ZnMnCr4Se8 [F-43m] by r2SCAN → average volume per atom 21.2 Å^3/atom